[r²SCAN+rVV10] Cs₂BaNpSe₄ (No. 10): distance between the nearest neptunium and selenium atoms = 2.80 Å, distance between the nearest barium and selenium atoms = 3.21 Å, distance between the nearest cesium and selenium atoms = 3.52 Å
[r²SCAN] Cs₂AcIO₆ (No. 166): distance between the nearest iodine and oxygen atoms = 1.89 Å, distance between the nearest actinium and oxygen atoms = 2.41 Å, distance between the nearest cesium and oxygen atoms = 2.96 Å
[r²SCAN] MgAgAu₂ (No. 119): distance between the nearest silver and gold atoms = 2.88 Å, distance between the nearest magnesium and gold atoms = 2.88 Å
[r²SCAN] Zr₃Mn₂In₃ (No. 189): distance between the nearest zirconium and manganese atoms = 2.81 Å, distance between the nearest manganese and indium atoms = 2.89 Å